First-principles data

At the rev-vdW-DF2 level, the reaction 2 MoOF4(g) + 3 H2(g) → Mo(s) + MoO2F2(g) + 6 HF(g) (remark: this method missed its lab check, putting depositions too far uphill) shows a ΔE_rxn (electronic) of 2.08 eV, a Gibbs free energy change at 200 °C for gaseous reactants and products each at 1 bar of 0.91 eV, a Gibbs free energy change at 300 °C for gaseous reactants and products each at 1 bar of 0.60 eV and a Gibbs free energy change at 400 °C for gaseous reactants and products each at 1 bar of 0.28 eV.